Calculated properties

We ran RPBE on rescaled r2SCAN geometries on a free-standing 0.56 nm diameter [110] nanowire of OsSi (Pm-3m, No. 221) (8 atoms/cell, cell formula Os4Si4) (remark: not checked against measurements) and found that its per-atom excess energy E_exc vs. bulk (0 K) is 1.301 eV per atom and its excess energy normalized by the nominal surface area at 0 K is 2.24 J m⁻².
We ran PBEsol on rescaled r2SCAN geometries on a free-standing 1.76 nm thick (110) film of Os2Al3 (I4/mmm, No. 139) (8-layer slab) (remark: not checked against measurements) and found that its per-atom excess energy E_exc vs. bulk (0 K) is 0.232 eV per atom and its excess energy normalized by the nominal surface area at 0 K is 2.40 J m⁻².